First-principles data

When CH6F6N3As (R-3m, #166) (at 6 GPa) is calculated with B3LYP, the calculated band gap is 4.94 eV.
We ran GLLB-SC on CSe2 (Pa-3, #205) (at 1.5 GPa) and found that its electron effective mass m* is 1.76 mₑ.
When NaSrHfNbO6 (P42/mmc) is calculated with TASK, the calculated band gap is 3.50 eV.
We ran MS-B86bl on Al6TiNi3Pt2 (Amm2, #38) and found that its density of states within about 0.4 eV of the Fermi energy is 0.450 states/eV per atom.
We ran revTPSS on Zr3Pt2Si4 (C2/m) (-0.75% biaxial strain in the (010) plane) and found that its density of states within about 0.2 eV of the Fermi energy is 0.292 states/eV per atom, its strain energy is 1.449 meV atom⁻¹ and its average in-plane normal stress (+ tensile, − compressive) is -1.956 GPa.
We ran HSE06 on ZnPb2SSe2 (I4mm, #107) and found that its calculated lowest direct band-gap energy E_dir is 1.257 eV.
When Al2CdO4 (P-42m, #111) is calculated with MACE-MPA-0 (machine-learned potential), the C44 is 36.47 GPa and the polycrystalline Poisson's ratio ν (Hill average) is 0.325.
We ran PBEsol+DMFT on Ag6Au2Mn (P-1, #2) and found that its maximum PM-phase persistent d-shell moment is 3.832 μ_B and its largest instantaneous d-electron local moment is 3.908 μ_B.